SrYAgSe₂S (Cmcm)
functional: r²SCAN
highest phonon frequency: 288 cm-1
highest longitudinal phonon frequency at gamma: 279 cm-1
mean phonon frequency: 135 cm-1
Debye temperature of the mean phonon frequency: 258 K
widest phonon gap: 0 cm-1
zero point energy: 25.0 meV/atom

Ba₆HfO₈ (Fm-3m)
functional: r²SCAN
highest phonon frequency: 555 cm-1
mean phonon frequency: 210 cm-1
Debye temperature of the mean phonon frequency: 402 K
widest phonon gap: 94 cm-1
zero point energy: 39.0 meV/atom
isochoric specific heat at 298 K: 0.297 J/(g K)

B₂SeS₂ (I4₁md)
functional: r²SCAN
highest phonon frequency: 828 cm-1
highest longitudinal phonon frequency at gamma: 828 cm-1
mean phonon frequency: 404 cm-1
Debye temperature of the mean phonon frequency: 775 K
widest phonon gap: 33 cm-1
zero point energy: 75.1 meV/atom

SrWF₆ (P-1)
functional: r²SCAN+U
highest phonon frequency: 633 cm-1
mean phonon frequency: 259 cm-1
Debye temperature of the mean phonon frequency: 496 K
widest phonon gap: 80 cm-1
zero point energy: 48.1 meV/atom
isochoric specific heat at 298 K: 0.441 J/(g K)